DFT results

[DFT (r2SCAN)] MgNi2O4 (C2/m), Ge substituting for Ni (site 1 of 3), 1 in 8 (remark: doubtful: the average over energy may be far from the value at the Fermi level itself, and can even change the other way): density of states within about 0.4 eV of the Fermi level = 0.169 states/eV per atom
[r²SCAN+rVV10] gamma-MoC (P-6m2), Zr substituting for Mo, 1 in 18: substitution energy = 0.74 eV
[PET-OMAD-S (machine-learned potential)] MoRh3Zn2 (P4/mmm): shear modulus (Hill average) = 89.10 GPa, Young's modulus (Hill average) = 234.2 GPa, elastic constant C11 = 336.7 GPa, elastic constant C12 = 127.8 GPa, elastic constant C13 = 181.8 GPa, elastic constant C33 = 243.4 GPa
[r²SCAN+rVV10] Cu2HgGeSSe3 (Cm), platinum-for-copper substitution (Pt_Cu), substitution level 1/8 (remark: doubtful: it includes the strain energy of another functional's geometry): substitution energy = 1.51 eV